Calculations on the reaction Al(CH3)3(g) + H* → Al(CH3)2* + CH4(g) (exchange with a surface group; the molecule's C atom bonds to the surface group's H atom, and the rest of the molecule stays on the surface) at a surface N adatom on 2×2-reconstructed AlN(0001) surface with N adatoms and H coverage (1.00 nm² surface cell) with ωB97M-V//r2SCAN+rVV10 (remark: not checked against measurements) yield a ΔE<sub>ads</sub> before reaction (negative if bound) of -1.89 eV, an overall reaction energy, from separated reactants to separated products of -1.37 eV, a pre-desorption reaction energy, from separated reactants to adsorbed products of -1.60 eV and a product desorption energy of 0.23 eV.

With transition-state theory on r2SCAN-D4//PBE0-D3(BJ), we obtain for the gas-phase reaction PtCp2 + H2O → PtCp(OH) + CpH (remark: not checked against measurements; the saddle lies below the separated products; the barrier from the reactants' complex may be much higher) a log10 of the rate per molecule in s⁻¹ at a co-reactant partial pressure of 100 Pa and 200 °C of -2.7, a log10 of the rate per molecule in s⁻¹ at a co-reactant partial pressure of 100 Pa and 300 °C of -0.8 and a log10 of the rate per molecule in s⁻¹ at a co-reactant partial pressure of 100 Pa and 400 °C of -0.3.

With PBEsol ΔSCF on r2SCAN+rVV10 geometries, we obtain for a Si atom (in C3H9Si; bonded to 3 C, and to O of the surface) of reacted SiMe3Cl (split into C3H9Si (on O) and Cl (on Hf)) on bare m-HfO<sub>2</sub>(001) surface (adsorption density 0.95 nm⁻²) (remark: not checked against measurements; the surface is metastable, as it has a lower form; other products may be lower) a Si 2p3/2 binding energy shift relative to Si bonded to 3 C and one Cl in gas-phase SiMe3Cl of -0.75 eV.

Calculations on vacancy-assisted diffusion of substitutional beryllium on gallium sites in α-gallium mononitride (path: the lowest for long-range travel within one plane, charge -4) with r²SCAN (remark: the pair may not be bound; a rival form or path lies close; not checked against measurements) yield an activation energy for migration under hydrostatic strain, volume change -1.5% of 2.056 eV, an activation energy for migration under hydrostatic strain, volume change +1.5% of 1.837 eV, a migration energy at -2% biaxial strain in the (001) plane of 2.276 eV, a migration energy at +2% biaxial strain in the (001) plane of 1.599 eV, a lowest migration barrier over all orientations with uniaxial stress along [100] giving -1% strain of 1.997 eV and a lowest migration barrier over all orientations with uniaxial stress along [100] giving +1% strain of 1.870 eV.

Calculations on C on Se's site in free-standing monolayer 1T-ZrSe2 with r2SCAN+rVV10+SOC (remark: a shallow level, mostly set by the cell's size; depends on the cell's size; one charge is never the lowest in HSE06 (negative U); such values missed their lab check) yield a charge-state transition level (-/2-) referenced to the VBM of 0.40 eV, a charge-state transition level (-/2-) under the CBM of 0.29 eV and a defect level ε(-1/-2) with respect to the vacuum level of -5.44 eV.

With ωB97M-V//ωB97X-D3(BJ), we obtain for electron-impact ion-pair formation from gas-phase Al(SiH3)Cl2 producing AlCl2⁻ and SiH3⁺ (remark: not checked against measurements) a thermodynamic energy threshold E<sub>thr</sub> at 0 K of 8.61 eV.

With B2GP-PLYP-D3(BJ)//ωB97X-D3(BJ), we obtain for the gas-phase dissociative ionization e⁻ + Te(SMe)2 → Te(SMe) + SMe⁺ + 2 e⁻ (remark: not checked against measurements) a thermodynamic energy threshold E<sub>thr</sub> at 0 K of 11.24 eV.

Calculations on HF on clean InAs(110) (associative (non-dissociative) adsorption at 0.64 nm⁻²) with r2SCAN+rVV10 yield an E<sub>def</sub>,surf of 0.06 eV, an adsorbate preparation energy of 0.04 eV, an interaction energy of the strained adsorbate and surface in the distortion/interaction analysis of -0.68 eV, a nonlocal correlation contribution to the adsorption energy (dispersion) of -0.08 eV, an adsorption ΔZPE of 0.04 eV and a largest harmonic wavenumber of the adsorbed species of 3247 1/cm.

With r2SCAN+rVV10, we obtain for the reaction N(surface) + 3 HF(g) → 3 F(surface) + NH3(g) on β-Si<sub>3</sub>N<sub>4</sub>(0001) precovered with 6.0 F/nm² and 6.0 NH/nm², with 4.0 N/nm² each then replaced by 3 F (1.50 nm² surface cell) (remark: not checked against measurements; a rebuilt layer, which a real surface needn't reach) an average reaction energy from zero to this coverage of -3.06 eV and a mean energy of reaction for raising the coverage from 2.7 per nm² to this value of -4.40 eV.

With ωB97M-V//r2SCAN+rVV10, we obtain for the reaction O-H* + Ru(EtCp)2 → O-Ru(EtCp)* + EtCpH (Ru(EtCp)2 = bis(ethylcyclopentadienyl)ruthenium) at a full inhibitor layer of CF3COOH (bound by CF3COOH + OH* → C2O2F3* + H2O; 3.4 per nm²) on a-SiO<sub>2</sub> with a surface OH coverage of 4.1 per nm² (1.45 nm² supercell) (remark: not checked against measurements; a higher saddle may lie on the way; from a constrained structure, not a true saddle; one patch of a glass that a learned potential made; the slab has a lower form) an apparent barrier (transition state vs. separated reactants) of 2.94 eV.

With r2SCAN+rVV10, we obtain for the reaction O-H* + HfCl4 → O-HfCl3* + HCl at a full inhibitor layer of aniline (bound by aniline + OH* → C6H6N* + H2O; 2.3 per nm²) on hydroxylated m-ZrO<sub>2</sub>(-111) with 4.5 bridging OH/nm² (1.33 nm² supercell) (remark: not checked against measurements; an unconfirmed saddle) an apparent barrier (transition state vs. separated reactants) of -1.72 eV and a ΔE<sub>TS</sub>, inhibited minus uninhibited surface, each at its best site of 0.64 eV.

Calculations on a neutral In atom on Al's site in clean AlN(000-1)-2×2 with Al adatoms (1.00 nm² cell) with rev-vdW-DF2//r2SCAN+rVV10 (remark: r2SCAN+rVV10 missed its lab check) yield a segregation energy from the sixth atomic layer to an adatom's place (negative if favourable) of -1.70 eV, an E<sub>seg</sub>(6→2), negative = favourable of -1.20 eV and an E(layer 4) − E(layer 6) of -0.04 eV.

Calculations on an O atom (bonded to 2 In and 1 Zn at 2.00 to 2.14 Å) in amorphous In-Zn oxide (In:Zn = 1:1) (defect-free, quenched sample 4) with r²SCAN (remark: such values missed their lab check; a learned potential made the glass) yield a ¹⁷O quadrupole coupling C_Q (eQV_zz/h) of 4.74 MHz and an electric field gradient asymmetry parameter of 0.18.

Calculations on one H2O molecule in HfSiO<sub>4</sub> in non-crystalline form (static, min.-energy site, 1 cell, d(center–nearest atom) = 2.5 Å in pristine glass, min. contact d(H···O) = 1.63 Å) with r2SCAN+rVV10 (remark: a learned potential made the glass; for the intact gas, which may also react with the glass) yield an overall charge on the molecule by Bader partitioning of 0.02 e, a largest bond distance within the molecule of 0.993 Å, a max. glass-atom displacement of 0.28 Å and a strain energy of the glass network of 0.32 eV.

Calculations on the reaction CH3C(O)CHC(CH2)O* → CH2C(O)CHC(CH2)O* + H* on Co(0001) with rev-vdW-DF2 yield a C–H distance in the transition state, breaking bond of 1.51 Å, a magnitude of the imaginary frequency at the transition state in the rigid-slab approximation of 955 1/cm, a Bader charge on the adsorbate in the transition state (net) of -1.33 e and a ZPE correction to E<sub>a</sub>,fwd of -0.15 eV.

With r²SCAN, we obtain for an ordered alloy with tin at a site fraction x = 1/8 on the germanium sublattice of germanium (Ge) (Fd-3m) (P-43m Ge<sub>7</sub>Sn cell, zero net charge, [111] tensile loading, transverse and shear stresses relaxed) a volumetric strain at a tensile strain of 1% of 0.7 %, a volumetric strain at a tensile strain of 2.5% of 1.8 %, a volumetric strain at a tensile strain of 5% of 3.5 %, a volumetric strain at a tensile strain of 7.5% of 5.6 %, a volumetric strain at a tensile strain of 10% of 7.7 % and a volumetric strain at a tensile strain of 12.5% of 9.7 %.

With r²SCAN, we obtain for an O atom (bonded to 3 In; 3.11 Å from the defect) at interstitial H (charge -1; as a hydroxyl; nearest metals Ga at 2.6 Å, In at 2.6 Å, In at 2.6 Å, In at 2.7 Å and In at 3.2 Å) in amorphous ternary oxide containing indium and gallium in a mole ratio of 1 to 1 (remark: such values missed their lab check; a learned potential made the glass; it may ionize in a larger cell; metals trap two of the electrons, and in HSE06 such forms are almost never as stable as charge +1; the sign means little, as η is near 1) a ¹⁷O quadrupole coupling C_Q (eQV_zz/h) of 3.62 MHz and an electric field gradient asymmetry parameter of 0.90.

With RPBE//r2SCAN+rVV10, we obtain for the reaction Cu* + 2 HCl(g) + TMEDA(g) → CuCl2(TMEDA)(g) + H2(g) (TMEDA = tetramethylethylenediamine) at the added Cu atom (originally bonded to 3 Cu) on Cu(111) with an adatom (1.37 nm² cell) (remark: not checked against measurements) an overall energy of reaction per atom etched of -0.68 eV.

With ωB97M-V//ωB97X-D3(BJ), we obtain for the gas-phase dissociative ionization e⁻ + In(OAc) → In⁺ + OAc + 2 e⁻ (remark: not checked against measurements) a thermodynamic energy threshold E<sub>thr</sub> at 0 K of 10.18 eV.

Calculations on substitutional yttrium on the aluminum site in B3 aluminum monophosphide (neutral, defect concentration 1 × 10²⁰ cm⁻³) with r2SCAN + T-matrix and Boltzmann transport (remark: this method missed its lab check) yield a κ<sub>L</sub> reduction at 300 K of 59 % and a thermal resistivity increment ΔW (300 K) of 14 m K/kW.

With r2SCAN+rVV10//rev-vdW-DF2, we obtain for the reaction C2H5* + O* → C2H4* + OH* on Ir(111) (remark: the same calculation in rev-vdW-DF2 missed its lab check) a barrier height from the separately adsorbed reactants of 1.21 eV.

Calculations on the reaction Ru(EtCp)2* → Ru(EtCp)* + (EtCp)* on Ru(0001) precovered with 3.8 NH per nm² (1.59 nm² cell) with optB88-vdW//rev-vdW-DF2 (remark: the same calculation in rev-vdW-DF2 missed its lab check on clean surfaces' barriers; a lower path, on which other bonds change too, may exist; the path may rise further; only an estimate, as no saddle converged) yield a barrier height from the adsorbed reactant to the transition state of 1.97 eV and a transition-state level on the energy profile, with the gas-phase reactant as zero of 0.92 eV.

Calculations on dissociative ionization of gaseous CrCl<sub>4</sub> into CrCl<sub>3</sub> + Cl⁺ + 2 e⁻ by electron impact with CCSD(T)//ωB97X-D3(BJ) (remark: not checked against measurements; some of this molecule's thresholds have a large triples correction) yield a thermodynamic energy threshold E<sub>thr</sub> at 0 K of 15.47 eV.

With r2SCAN+rVV10//rev-vdW-DF2, we obtain for the reaction Rh(acac)(cod)(g) + 11/2 N2H4(g) → Rh(s) + 11 HCN(g) + 2 CO(g) + 15 H2(g) (acac: acetylacetonate, cod: 1,5-cyclooctadiene) (remark: this method missed its lab check, putting depositions too far uphill) an electronic contribution to the reaction energy of 19.15 eV, a reaction free energy at 200 °C with each gas at 1 bar of 0.37 eV, a reaction free energy at 300 °C with each gas at 1 bar of -2.68 eV and a reaction free energy at 400 °C with each gas at 1 bar of -5.77 eV.

With r²SCAN, we obtain for La_Ti in a stack of (001)-oriented m-HfO<sub>2</sub> between (001)-oriented Ti<sub>3</sub>AlC electrodes (electrode surface layer at interface 1, site coordination 4 Al + 1 C + 1 O, 7.5×10¹³/cm²) (remark: one site in one model) a minimum bond length at the La atom (La–O bond) of 2.41 Å and a Bader charge on La of 1.22 e.

With transition-state theory on optB88-vdW//r2SCAN+rVV10, we obtain for the reaction [S]* + MoO2Cl2 → Cl* + [S]MoO2Cl* at a full inhibitor layer of butanethiol (bound by BuSH → C4H9* + S* + ½ H2; 2.7 per nm²) on bare tungsten(110) (1.48 nm² surface unit cell, gas-phase pressure of 10 Pa) (remark: not checked against measurements; from a constrained structure, not a true saddle; the adsorbed precursor is ionized, so this holds only at about one per cell; the top may be a constrained point on the way into the layer; with estimated vibrations) a base-10 logarithm of the unimolecular rate constant from the adsorbed state in s⁻¹ at 400 °C of 9.1.

With r2SCAN-D4/SMD//B3LYP-D4 with no outer waters, we obtain for coordination of the CN⁻ anion to [Cu(H<sub>2</sub>O)<sub>4</sub>]⁺ in water to yield neutral [Cu(CN)(H<sub>2</sub>O)<sub>3</sub>] and release one H<sub>2</sub>O (ligand, in any protonation state: cyanide) (remark: the same calculation in ωB97M-V/SMD missed its lab check; the method's mean absolute error on like measurements is 8.8 log units) a log10 of the association constant at 25 °C of 23.2.

With HSE06 ΔSCF on r2SCAN geometries, we obtain for a Ga atom (neighbours O at 1.89, 1.89, 1.92 and 2.01 Å; H at 1.75 Å; nearest metal Ga at 2.95 Å; 1.75 Å from the defect) at interstitial H (charge -1; as H on metal; nearest metals Ga at 1.8 Å, In at 2.0 Å, Zn at 2.3 Å, Ga at 2.9 Å and In at 3.2 Å) in am-InGaZnO<sub>4</sub> (remark: not checked against measurements; a learned potential made the glass; usually not the lowest form at this charge; includes a lasting rearrangement of the glass; without the cell's charged background, about 0.2 eV higher per unit of positive charge) a Ga 2p chemical shift in binding energy, referenced to the average of all Ga sites in the defect-free film of -0.16 eV.

With B2GP-PLYP-D3(BJ)//ωB97X-D3(BJ), we obtain for gaseous CCl2BrI (name: bromodichloroiodomethane) (remark: the ion is at best metastable) an IE_ad of 9.52 eV.

Calculations on an ordered monolayer of the alkyne C10H18 (Si-H* + R-C≡CH → Si-CH=CHR*, R = octyl) on H-capped Si(111) (every first-layer Si bearing a single H) (5.21 molecules/nm², 2 per cell) with optB88-vdW on rev-vdW-DF2 geometries (remark: not checked against measurements) yield a monolayer formation energy per molecule from the uncoated substrate and the vapor (negative values favorable) of -2.52 eV.

Calculations on a germanium dangling bond back-bonded to three germanium atoms near the interface of GeO<sub>2</sub> with Ge(001) (model #2) (2.3 Å into the Ge from interface 1, total charge 0, reaction: Ge• + H2 → Ge-H + H) with r2SCAN + harmonic transition-state theory (remark: one path at one site in one model; the released atom ends up bonded, not free; only H's modes are counted; no tunnelling; not checked against measurements) yield a ratio of forward rate constants for H and D, k<sub>f</sub>(H)/k<sub>f</sub>(D), at 125 °C of 4.0 and a ratio of forward rate constants for H and D, k<sub>f</sub>(H)/k<sub>f</sub>(D), at 400 °C of 2.6.

With r2SCAN+rVV10 with PBEsol's Born charges and ε∞, we obtain for perovskite SrHfO<sub>3</sub>:Sc,F (1 Sc_Hf + 1 F_O per 8 f.u.) (most stable configuration found, fully relaxed, P1 symmetry, pseudocubic a ≤ b ≤ c, clamped single-domain values at 0 K) (remark: this method missed its lab check) an isotropic average of the static dielectric tensor of 25.6, an ε<sub>a</sub>(0) of 25.2, a static ε<sub>r</sub> along b of 26.4 and a static dielectric tensor component ε<sub>cc</sub> of 25.2.